formula  symmetry  functional  volume [Å³/atom]
rhombohedral F6MgRu  R-3  DFT-r2SCAN  12.5
orthorhombic Co4HfSc3  Pmmm  DFT-r2SCAN  15.5